Simulation summary

Hf3Ir5B2 in P4/mbm, holes by r²SCAN + SOC (remark: The undoped crystal's own electrons and holes change the coefficient by 10 μV/K or more up to 10²¹ per cm³ at 300 K, up to 10²¹ at 600 K and up to 10²¹ at 900 K, and the second set's often at heavier doping and lower temperature too. Those values, of which some even have their sign reversed, hang on the overlap, and on giving electrons and holes the same relaxation time. r2SCAN can close a real gap. HSE06 gives these bands no gap) → Seebeck coefficient (1e+21 cm⁻³ doping, 600 K) -3 uV/K
Ba₃ScTe₅ in P6₃/mcm, holes by HSE06 + SOC → Seebeck coefficient (1e+20 cm⁻³ doping, 600 K) 1 uV/K
Ag₃S₂Se₂V in Cmm2, conduction-band electrons by HSE06 + SOC (remark: The electrons are so heavy that they may hop rather than move in bands, which the calculation assumes) → Seebeck coefficient (1e+18 cm⁻³ doping, 600 K) -850 uV/K, Seebeck coefficient (1e+19 cm⁻³ doping, 600 K) -652 uV/K, Seebeck coefficient (1e+20 cm⁻³ doping, 600 K) -454 uV/K, Seebeck coefficient (1e+21 cm⁻³ doping, 600 K) -256 uV/K
Ca2B2O5 in P212121, electrons by r²SCAN + SOC → Seebeck coefficient (1e+18 cm⁻³ doping, 600 K) -507 uV/K, Seebeck coefficient (1e+19 cm⁻³ doping, 600 K) -311 uV/K, Seebeck coefficient (1e+20 cm⁻³ doping, 600 K) -134 uV/K
zirconium diphosphide (ZrP₂) in Pnma, holes by r²SCAN + SOC (remark: The undoped crystal's own electrons and holes change the coefficient by 10 μV/K or more up to 10²¹ per cm³ at 300 K, up to 10²¹ at 600 K and up to 10²¹ at 900 K, and the second set's often at heavier doping and lower temperature too. Those values, of which some even have their sign reversed, hang on the overlap, and on giving electrons and holes the same relaxation time. r2SCAN can close a real gap. HSE06 gives these bands no gap) → Seebeck coefficient (1e+18 cm⁻³ doping, 600 K) -8 uV/K, Seebeck coefficient (1e+19 cm⁻³ doping, 600 K) -8 uV/K
BK₃P₂ in C2/c, conduction-band electrons by r²SCAN + SOC → Seebeck coefficient (1e+21 cm⁻³ doping, 600 K) -91 uV/K
C₁₂H₁₀Br₄Hg₂N₄ in P1̄, holes by HSE06 + SOC → Seebeck coefficient (1e+18 cm⁻³ doping, 600 K) 749 uV/K, Seebeck coefficient (1e+19 cm⁻³ doping, 600 K) 551 uV/K, Seebeck coefficient (1e+20 cm⁻³ doping, 600 K) 353 uV/K, Seebeck coefficient (1e+21 cm⁻³ doping, 600 K) 159 uV/K
aluminum monoselenide (AlSe) in P6₃/mmc, holes by HSE06 + SOC → Seebeck coefficient (1e+21 cm⁻³ doping, 600 K) 59 uV/K
γ-diindium triselenide in P6₁, holes by HSE06 + SOC → Seebeck coefficient (1e+18 cm⁻³ doping, 600 K) 659 uV/K, Seebeck coefficient (1e+19 cm⁻³ doping, 600 K) 462 uV/K, Seebeck coefficient (1e+20 cm⁻³ doping, 600 K) 270 uV/K, Seebeck coefficient (1e+21 cm⁻³ doping, 600 K) 101 uV/K
TlF3 in Pnma, holes by HSE06 + SOC (remark: The holes are so heavy that they may hop rather than move in bands, which the calculation assumes) → Seebeck coefficient (1e+18 cm⁻³ doping, 600 K) 910 uV/K, Seebeck coefficient (1e+19 cm⁻³ doping, 600 K) 711 uV/K, Seebeck coefficient (1e+20 cm⁻³ doping, 600 K) 513 uV/K, Seebeck coefficient (1e+21 cm⁻³ doping, 600 K) 314 uV/K
Ga₂Hf in I4₁/amd, conduction-band electrons by r²SCAN + SOC (remark: The undoped crystal's own electrons and holes change the coefficient by 10 μV/K or more up to 10²¹ per cm³ at 300 K, up to 10²¹ at 600 K and up to 10²¹ at 900 K, and the second set's often at heavier doping and lower temperature too. Those values, of which some even have their sign reversed, hang on the overlap, and on giving electrons and holes the same relaxation time. HSE06 gives these bands no gap) → Seebeck coefficient (1e+18 cm⁻³ doping, 600 K) 8 uV/K, Seebeck coefficient (1e+19 cm⁻³ doping, 600 K) 8 uV/K, Seebeck coefficient (1e+20 cm⁻³ doping, 600 K) 8 uV/K
K2TiF6 in P63mc, holes by HSE06 + SOC (remark: The holes are so heavy that they may hop rather than move in bands, which the calculation assumes) → Seebeck coefficient (1e+18 cm⁻³ doping, 600 K) 897 uV/K, Seebeck coefficient (1e+19 cm⁻³ doping, 600 K) 698 uV/K, Seebeck coefficient (1e+20 cm⁻³ doping, 600 K) 500 uV/K, Seebeck coefficient (1e+21 cm⁻³ doping, 600 K) 302 uV/K
naldrettite (Pd₂Sb), conduction-band electrons by r²SCAN + SOC (remark: The undoped crystal's own electrons and holes change the coefficient by 10 μV/K or more up to 10²¹ per cm³ at 300 K, up to 10²¹ at 600 K and up to 10²¹ at 900 K, and the second set's often at heavier doping and lower temperature too. Those values, of which some even have their sign reversed, hang on the overlap, and on giving electrons and holes the same relaxation time. HSE06 gives these bands no gap) → Seebeck coefficient (1e+20 cm⁻³ doping, 600 K) 2 uV/K, Seebeck coefficient (1e+21 cm⁻³ doping, 600 K) 3 uV/K
Fe₄Si₃Ti in P4/mmm, conduction-band electrons by HSE06 + SOC → Seebeck coefficient (1e+18 cm⁻³ doping, 600 K) -836 uV/K, Seebeck coefficient (1e+19 cm⁻³ doping, 600 K) -638 uV/K, Seebeck coefficient (1e+20 cm⁻³ doping, 600 K) -441 uV/K, Seebeck coefficient (1e+21 cm⁻³ doping, 600 K) -251 uV/K
ClH₂O₂Sm in Pnma, holes by HSE06 hybrid DFT → Seebeck coefficient (1e+18 cm⁻³ doping, 600 K) 707 uV/K, Seebeck coefficient (1e+19 cm⁻³ doping, 600 K) 509 uV/K, Seebeck coefficient (1e+20 cm⁻³ doping, 600 K) 314 uV/K, Seebeck coefficient (1e+21 cm⁻³ doping, 600 K) 142 uV/K
Bi2In2Se5 in P-3m1, holes by r²SCAN + SOC (remark: The undoped crystal's own electrons and holes change the coefficient by 10 μV/K or more up to 10²⁰ per cm³ at 300 K, up to 10²¹ at 600 K and up to 10²¹ at 900 K, and the second set's often at heavier doping and lower temperature too. Those values, of which some even have their sign reversed, hang on the overlap, and on giving electrons and holes the same relaxation time. r2SCAN can close a real gap. HSE06 gives these bands no gap) → Seebeck coefficient (1e+18 cm⁻³ doping, 600 K) 4 uV/K
Bi2(SeO3)3 in P21/c, electrons by HSE06 hybrid DFT → Seebeck coefficient (1e+21 cm⁻³ doping, 600 K) -114 uV/K
antifluorite magnesium plumbide, holes by HSE06 + SOC → Seebeck coefficient (1e+20 cm⁻³ doping, 600 K) -29 uV/K
Sr3In4Pb in Cmcm, holes by HSE06 + SOC → Seebeck coefficient (1e+18 cm⁻³ doping, 600 K) 2 uV/K, Seebeck coefficient (1e+19 cm⁻³ doping, 600 K) 3 uV/K, Seebeck coefficient (1e+20 cm⁻³ doping, 600 K) 4 uV/K
diindium pentatelluride(I), conduction-band electrons by r²SCAN + SOC (remark: The undoped crystal's own electrons and holes change the coefficient by 10 μV/K or more up to 10¹⁸ per cm³ at 900 K, and the second set's often at heavier doping and lower temperature too. Those values hang on the gap, and on giving electrons and holes the same relaxation time. r2SCAN usually makes a gap too narrow. HSE06 gives these bands a gap of 1.22 eV) → Seebeck coefficient (1e+21 cm⁻³ doping, 600 K) -53 uV/K
PtS₅Ta in Cmcm, conduction-band electrons by r²SCAN + SOC (remark: The undoped crystal's own electrons and holes change the coefficient by 10 μV/K or more up to 10²⁰ per cm³ at 300 K, up to 10²⁰ at 600 K and up to 10²¹ at 900 K, and the second set's often at heavier doping and lower temperature too. Those values, of which some even have their sign reversed, hang on the overlap, and on giving electrons and holes the same relaxation time. r2SCAN can close a real gap. HSE06 gives these bands no gap) → Seebeck coefficient (1e+18 cm⁻³ doping, 600 K) 6 uV/K, Seebeck coefficient (1e+19 cm⁻³ doping, 600 K) 6 uV/K, Seebeck coefficient (1e+20 cm⁻³ doping, 600 K) 5 uV/K
CaF₆Ni in R3̄, holes by HSE06 + SOC (remark: The holes are so heavy that they may hop rather than move in bands, which the calculation assumes) → Seebeck coefficient (1e+18 cm⁻³ doping, 600 K) 877 uV/K, Seebeck coefficient (1e+19 cm⁻³ doping, 600 K) 678 uV/K, Seebeck coefficient (1e+20 cm⁻³ doping, 600 K) 480 uV/K, Seebeck coefficient (1e+21 cm⁻³ doping, 600 K) 281 uV/K
Bi2Sn4Se7 in C2/m, holes by r²SCAN + SOC (remark: The undoped crystal's own electrons and holes change the coefficient by 10 μV/K or more up to 10²⁰ per cm³ at 300 K, up to 10²⁰ at 600 K and up to 10²¹ at 900 K, and the second set's often at heavier doping and lower temperature too. Those values, of which some even have their sign reversed, hang on the overlap, and on giving electrons and holes the same relaxation time. r2SCAN can close a real gap. HSE06 gives these bands no gap) → Seebeck coefficient (1e+20 cm⁻³ doping, 600 K) -10 uV/K
BiMg₂O₆Y in R3, holes by HSE06 + SOC (remark: The holes are so heavy that they may hop rather than move in bands, which the calculation assumes) → Seebeck coefficient (1e+18 cm⁻³ doping, 600 K) 901 uV/K, Seebeck coefficient (1e+19 cm⁻³ doping, 600 K) 702 uV/K, Seebeck coefficient (1e+20 cm⁻³ doping, 600 K) 504 uV/K, Seebeck coefficient (1e+21 cm⁻³ doping, 600 K) 306 uV/K